Calculated properties

Pt2 Se3 Te3 Ti1 (P3m1, trigonal) (fixed HfPt₂Se₃Te₃ cell) was studied in r2SCAN+D3(BJ), where its density of states N(E) averaged over approximately EF ± 0.2 eV equals 0.249 states/eV per atom. Within r²SCAN, Cd1 Co2 P2 (I4/mmm, tetragonal) (biaxially strained by +1.5% in the (100) plane) is found to have a density of states N(E) averaged over approximately EF ± 0.2 eV of 0.615 states/eV per atom, a strain energy Es of 4.632 meV atom⁻¹ and an average in-plane stress (tensile positive) of 3.682 GPa. Ga4AsSb3 (R3m) was studied in LDA, where its density of states N(E) averaged over approximately EF ± 0.2 eV equals 0.039 states/eV per atom. Within GGA-PBEsol, Mo1 Nb1 Si1 Ti1 (P4mm, tetragonal) is found to have a density of states N(E) averaged over approximately EF ± 0.2 eV of 0.783 states/eV per atom, a ⟨vF⟩ of 3.295 10⁵ m/s, a G_Hill of 86.29 GPa, a VRH Young's modulus of 225.3 GPa, an elastic stiffness constant C11 of 278.7 GPa and an elastic stiffness constant C12 of 162.0 GPa. Ge1 Ir1 Si1 Ti1 (P4mm, tetragonal) was studied in r²SCAN, where its density of states N(E) averaged over approximately EF ± 0.2 eV equals 0.528 states/eV per atom, its ⟨vF⟩ equals 3.936 10⁵ m/s, its ħω_p (directional average) equals 4.665 eV, its basal-plane Drude plasma energy ħω_p equals 4.847 eV, its Drude plasma energy ħω_p along the c axis equals 4.278 eV and its directionally averaged resistivity–mean free path product equals 12.27 10⁻¹⁶ Ω m². Within LDA, Ge2 Ru2 Y1 (I4/mmm, tetragonal) is found to have a density of states N(E) averaged over approximately EF ± 0.2 eV of 0.552 states/eV per atom. Within WC, L12 TiPt₃ (Pm-3m, cubic) (uniaxial strain ∥ [111]: -1%) is found to have a density of states N(E) averaged over approximately EF ± 0.2 eV of 0.435 states/eV per atom and a ⟨vF⟩ of 2.516 10⁵ m/s. Ga1 Ru1 Zn1 (Cmcm, orthorhombic) was studied in r2SCAN+SOC, where its density of states N(E) averaged over approximately EF ± 0.2 eV equals 0.406 states/eV per atom. Ru1 Ti4 W1 (P4/mmm, tetragonal) was studied in TPSS, where its density of states N(E) averaged over approximately EF ± 0.2 eV equals 1.472 states/eV per atom. Cu2 Ge1 Pd3 (Cmmm, orthorhombic) ([010] axis strained by -3%, remaining dimensions unchanged) was studied in SOGGA, where its density of states N(E) averaged over approximately EF ± 0.2 eV equals 0.247 states/eV per atom, its strain energy Es equals 10.71 meV atom⁻¹ and its σ_uniaxial (tensile > 0) equals -8.691 GPa. Within HSE12s, CaAg5Ga (I-4m2) is found to have a density of states N(E) averaged over approximately EF ± 0.2 eV of 0.304 states/eV per atom. C4 Nb2 Ru1 W1 (P3m1, trigonal) was studied in GGA-PBEsol, where its density of states N(E) averaged over approximately EF ± 0.2 eV equals 0.436 states/eV per atom, its G_Hill equals 170.5 GPa, its VRH Young's modulus equals 436.0 GPa, its elastic stiffness constant C11 equals 530.3 GPa, its elastic stiffness constant C12 equals 223.1 GPa and its elastic stiffness constant C13 equals 174.2 GPa. Al1 Ir2 Ti1 Y1 (I-4m2, tetragonal) was studied in GGA-PBEsol, where its density of states N(E) averaged over approximately EF ± 0.2 eV equals 0.752 states/eV per atom, its G_Hill equals 27.76 GPa, its VRH Young's modulus equals 78.59 GPa, its elastic stiffness constant C11 equals 174.2 GPa, its elastic stiffness constant C12 equals 137.7 GPa and its elastic stiffness constant C13 equals 137.6 GPa. Pd1 Te1 (Cmcm, orthorhombic) was studied in HISS+SOC, where its density of states N(E) averaged over approximately EF ± 0.2 eV equals 0.301 states/eV per atom and its ⟨vF⟩ equals 6.515 10⁵ m/s. Ga1 Ni1 V4 (Cmmm, orthorhombic) was studied in HSE, where its density of states N(E) averaged over approximately EF ± 0.2 eV equals 0.818 states/eV per atom. Ge1 Ti3 (Cmcm, orthorhombic) was studied in r2SCAN+rVV10, where its density of states N(E) averaged over approximately EF ± 0.2 eV equals 0.743 states/eV per atom. Within GGA-PBEsol, Cu1 In3 Ni2 (Cmmm, orthorhombic) is found to have a density of states N(E) averaged over approximately EF ± 0.2 eV of 0.446 states/eV per atom, a G_Hill of 47.54 GPa, a VRH Young's modulus of 124.8 GPa, a ħω_p (directional average) of 5.504 eV, a directionally averaged resistivity–mean free path product of 11.71 10⁻¹⁶ Ω m² and a Poisson's ratio (Voigt–Reuss–Hill average) of 0.313. Within WC, PtSi (Cmcm) is found to have a density of states N(E) averaged over approximately EF ± 0.2 eV of 0.340 states/eV per atom and a ⟨vF⟩ of 5.244 10⁵ m/s. Within r²SCAN, Au1 In3 Ni2 (Cmmm, orthorhombic) is found to have a density of states N(E) averaged over approximately EF ± 0.2 eV of 0.486 states/eV per atom, a ħω_p (directional average) of 5.205 eV and a directionally averaged resistivity–mean free path product of 12.27 10⁻¹⁶ Ω m². Within r2SCAN+SOC, Al1 Hf2 Si2 (Immm, orthorhombic) is found to have a density of states N(E) averaged over approximately EF ± 0.2 eV of 0.379 states/eV per atom. Within HSE, Cu1 Nb3 (Cmmm, orthorhombic) (fixed Nb₃Pd cell) is found to have a density of states N(E) averaged over approximately EF ± 0.2 eV of 0.699 states/eV per atom and a ⟨vF⟩ of 4.646 10⁵ m/s. Within mBEEF, AlB2-type MgB₂ (uniaxial strain ∥ [11-20]: -1.5%) is found to have a density of states N(E) averaged over approximately EF ± 0.2 eV of 0.214 states/eV per atom, a ⟨vF⟩ of 8.658 10⁵ m/s, a strain energy Es of 2.872 meV atom⁻¹ and a σ_uniaxial (tensile > 0) of -6.281 GPa. Within rVV10, Mn₃PtN antiperovskite (remark: not the ground state) is found to have a density of states N(E) averaged over approximately EF ± 0.2 eV of 0.828 states/eV per atom, a spin polarization near the Fermi level of 43.55 % and a largest local magnetic moment (spin contribution) of 3.049 μB. Within r2SCAN+rVV10, Au1 Ca1 Mn1 Si2 (I-4m2, tetragonal) is found to have a density of states N(E) averaged over approximately EF ± 0.2 eV of 0.290 states/eV per atom, a spin polarization near the Fermi level of -5.61 % and a largest local magnetic moment (spin contribution) of 3.829 μB. Within LAK, S4 Te2 Zr3 (P3m1, trigonal) (under biaxial strain of -3% in the (0001) plane, other dimensions fixed) is found to have a density of states N(E) averaged over approximately EF ± 0.2 eV of 0.250 states/eV per atom. Within r²SCAN, Ag1 Ge1 Sn1 (F-43m, cubic) is found to have a density of states N(E) averaged over approximately EF ± 0.2 eV of 0.529 states/eV per atom. Within r²SCAN, Y1 Zn2 (P6/mmm, hexagonal) is found to have a density of states N(E) averaged over approximately EF ± 0.2 eV of 0.608 states/eV per atom, a ⟨vF⟩ of 5.405 10⁵ m/s, a ħω_p (directional average) of 5.460 eV, a basal-plane Drude plasma energy ħω_p of 4.772 eV, a Drude plasma energy ħω_p along the c axis of 6.627 eV and a directionally averaged resistivity–mean free path product of 11.07 10⁻¹⁶ Ω m². Within LDA, CaTiPt2Ga (I-4m2) is found to have a density of states N(E) averaged over approximately EF ± 0.2 eV of 0.888 states/eV per atom. Nb4V2Mo3 (P-3m1) was studied in r²SCAN, where its density of states N(E) averaged over approximately EF ± 0.2 eV equals 0.983 states/eV per atom. Within LDA, Ni2 Sn1 Zr1 (P6₃/mmc, hexagonal) (fixed ZrNi₂Al cell) is found to have a density of states N(E) averaged over approximately EF ± 0.2 eV of 0.687 states/eV per atom. Within optB88-vdW, Hf1 Nb2 Ta2 (C2/m, monoclinic) (fixed TiTa₂Nb₂ cell) is found to have a density of states N(E) averaged over approximately EF ± 0.2 eV of 1.438 states/eV per atom. Within LDA, HfNb2Mn3 (P4/mmm) is found to have a density of states N(E) averaged over approximately EF ± 0.2 eV of 0.751 states/eV per atom, a largest local magnetic moment (spin contribution) of 0.000 μB and a spin polarization near the Fermi level of -11.19 %.